With r²SCAN, we obtain for Ge5S3Te2 (space group C2/m) a density ρ of 5.155 g/cm³, an avg. NN distance r$_{NN}$ of 2.595 Å, a length of lattice vector a of 13.04 Å, a cell parameter along the b axis of 3.980 Å, a c-axis lattice parameter of 10.12 Å and a β angle of the conventional unit cell of 118.8 deg.
With r²SCAN, we obtain for Ga2SbBi (space group P-4m2) (remark: doubtful: two programs disagree under PBEsol) a density ρ of 6.423 g/cm³.
Calculations on W2Nb2Si3Ge (space group Pm) with r²SCAN yield a density ρ of 9.395 g/cm³, an avg. NN distance r$_{NN}$ of 2.549 Å, a length of lattice vector a of 5.280 Å, a cell parameter along the b axis of 3.177 Å, a c-axis lattice parameter of 7.484 Å and a β angle of the conventional unit cell of 90.02 deg.
Calculations on rhombohedral TiWC$_{2}$ (space group R3m) with r²SCAN yield a density ρ of 10.32 g/cm³, an avg. NN distance r$_{NN}$ of 2.146 Å, a length of lattice vector a of 3.005 Å, a c-axis lattice parameter of 15.79 Å and an average distance from the W site to its 6 nearest neighbors of 2.183 Å.
With r²SCAN, we obtain for tetragonal HfZrV$_{2}$Ge$_{2}$ (space group P4mm) a density ρ of 8.605 g/cm³, an avg. NN distance r$_{NN}$ of 2.637 Å, an average distance between Hf and its 5 nearest neighbours of 2.764 Å and an average distance between Zr and its 5 nearest neighbours of 2.765 Å.
Calculations on trigonal K$_{3}$HCl$_{2}$ (space group P$\bar{3}$m1) with r²SCAN yield a density ρ of 1.830 g/cm³, an avg. NN distance r$_{NN}$ of 3.032 Å, a length of lattice vector a of 4.319 Å, a c-axis lattice parameter of 10.63 Å and an average distance from the K site to its 6 nearest neighbors of 3.061 Å.
Calculations on Ti2Sn (space group Cmmm) with r²SCAN yield a density ρ of 6.481 g/cm³, an avg. NN distance r$_{NN}$ of 2.852 Å, a length of lattice vector a of 4.237 Å, a cell parameter along the b axis of 13.47 Å, a c-axis lattice parameter of 3.851 Å and an average distance from the Ti site to its 12 nearest neighbors of 2.965 Å.
Calculations on orthorhombic Mg$_{2}$AuGa$_{3}$ (space group Pmm2) with r²SCAN yield a density ρ of 6.862 g/cm³, an avg. NN distance r$_{NN}$ of 2.638 Å, a length of lattice vector a of 3.346 Å, a cell parameter along the b axis of 4.375 Å, a c-axis lattice parameter of 7.519 Å and an average distance from the Au site to its 11 nearest neighbors of 2.910 Å.
With r²SCAN, we obtain for orthorhombic BeCdSeTe (space group Pmm2) a density ρ of 5.355 g/cm³, an avg. NN distance r$_{NN}$ of 2.446 Å, an average distance between Be and its 4 nearest neighbours of 2.401 Å and an average distance between Cd and its 4 nearest neighbours of 2.716 Å.
In experiments on La3InS6 (La3InS6 type, P21212), the density is 4.97 g/cm³ (directly measured density). Calculations on rhombohedral La$_{3}$InS$_{6}$ (space group R3) with r²SCAN yield a density ρ of 4.343 g/cm³, an avg. NN distance r$_{NN}$ of 2.716 Å, a length of lattice vector a of 7.185 Å, a c-axis lattice parameter of 18.57 Å and an average distance from the La site to its 6 nearest neighbors of 2.903 Å.
Experiment gives HfTiO4 (Pbcn) a density of 7.21 g/cm³. Calculations on tetragonal hafnium titanate (space group I4$_{1}$/amd) with r²SCAN yield a density ρ of 6.662 g/cm³, an avg. NN distance r$_{NN}$ of 1.848 Å, a length of lattice vector a of 6.735 Å, a c-axis lattice parameter of 6.382 Å and an average distance from the Ti site to its 4 nearest neighbors of 1.801 Å.
With r²SCAN, we obtain for tetragonal Na$_{2}$KPO$_{4}$ (space group I$\bar{4}$2m) a density ρ of 2.702 g/cm³, an avg. NN distance r$_{NN}$ of 1.890 Å, a length of lattice vector a of 5.585 Å, a c-axis lattice parameter of 7.095 Å and an average distance from the K site to its 4 nearest neighbors of 2.814 Å.
Calculations on MnNi2 (space group C2/m) with r²SCAN (remark: not the ground state) yield a density ρ of 8.246 g/cm³, an avg. NN distance r$_{NN}$ of 2.475 Å, a length of lattice vector a of 7.818 Å, a cell parameter along the b axis of 3.677 Å, a c-axis lattice parameter of 5.003 Å and a β angle of the conventional unit cell of 105.2 deg.
With r²SCAN, we obtain for TiNbO4 (space group Cmmm) a density ρ of 5.100 g/cm³, an avg. NN distance r$_{NN}$ of 1.986 Å and an average distance between Ti and its 6 nearest neighbours of 1.980 Å.
With r²SCAN, we obtain for orthorhombic Sr$_{2}$CaMgO$_{4}$ (space group Cmmm) a density ρ of 4.270 g/cm³, an avg. NN distance r$_{NN}$ of 2.328 Å, a length of lattice vector a of 6.942 Å, a cell parameter along the b axis of 9.725 Å, a c-axis lattice parameter of 3.498 Å and an average distance between Ca and its 6 nearest neighbours of 2.516 Å.
Calculations on tetragonal Hf$_{2}$NbCN$_{2}$ (space group I4/mmm) with r²SCAN yield a density ρ of 11.73 g/cm³, an avg. NN distance r$_{NN}$ of 2.228 Å, a length of lattice vector a of 3.177 Å, a c-axis lattice parameter of 13.74 Å and an average distance from the Nb site to its 6 nearest neighbors of 2.278 Å.